Crystal & Space group & System & Method & Remark & Result \\
\hline
VCr5 & Cmmm & - & mTASK & - & density of states within about 0.4 eV of the Fermi level 0.517 states/eV per atom \\
NbMoS2Se2 & P-6m2 & point defect W_Mo, 1 in 4 & LDA & doubtful: the cells may differ in a second way, such as a distortion that only some of them made, so their differences needn't come from the stated change & density of states within about 0.4 eV of the Fermi level 0.455 states/eV per atom \\
NbIrNiZn & I-4m2 & point defect Cu_Ni, 1 in 8 & MACE-MPA-0 (machine-learned potential) & - & substitution energy 0.57 eV \\
Nb2PtSi2 & P4/mbm & point defect V_Si[0], 30-atom cell & r²SCAN & - & mean outward shift of the defect site's first shell of neighbours -0.071 Å; largest shift of a host atom 0.152 Å \\
PtTa2Te3Se3 & Cm & - & r2SCAN+rVV10 & - & energy of formation -0.57 eV/atom \\
Cs3Bi2Cl9 & P321 & Cd substituting for Bi, 1 in 4 & PBEsol & - & substitution energy 1.47 eV \\
Hf4Fe(100) surface & I4/m & 11.5 Å film & LDA & - & work function 3.88 eV \\
Y3Pt2AuZn3 & P-62m & (10-10) surface, 6.3 Å film & MACE-MPA-0 (machine-learned potential) & - & surface energy 1.28 J/m2 \\
Al3PAs2(110) surface & Cmc2_1 & 11.9 Å film & TASK & - & ionization energy 5.90 eV \\
Ba2Ga3Al4Ge & P-4m2 & point defect V_Ga[0] (4-fold site), 40-atom cell & BEEF-vdW & - & density of states within about 0.4 eV of the Fermi level 0.303 states/eV per atom \\
Sr2PdAg3Sb4 & P-4m2 & - & r2SCAN+SOC & - & density of states within about 0.4 eV of the Fermi level 0.353 states/eV per atom \\
InSb3S6 & Cmc21 & - & rVV10 & doubtful & mean electron mass 0.33 m_e \\
Ca4SnP & P4/mmm & point defect V_P[0], 24-atom cell, from the pure elements & HSE06 & doubtful: it includes the strain energy of another functional's geometry & defect formation energy 4.11 eV \\
Ti6Ru5Ir(001) surface & Immm & 6.5 Å film & r2SCAN+SOC & - & work function 4.60 eV \\
CdCo2F6 & P-31m & point defect Ga_Co, 1 in 6 & r²SCAN & - & lattice constant a 5.257 Å; lattice constant c 4.795 Å; mean distance from the doped site to its 6 nearest neighbours 1.898 Å; change in volume per atom 0.300 % \\
Zr2SSe3 & Pmn21 & - & HSE06+D3 & - & calculated band gap 1.19 eV \\